Simulation summary

GaGeSe (P$\bar{3}$m1), gap: HSE06, wavelength: 589, thickness: 500 | an independent-particle absorption spectrum with spin-orbit coupling (r2SCAN, with HSE06's shift) | theoretical energy of the absorption threshold above the fundamental gap, including spin–orbit interaction: 0.33 eV | real part of the complex refractive index at 589 nm including spin-orbit effects: 3.29 | double refraction at a wavelength of 589 nm with spin-orbit effects included: 0.085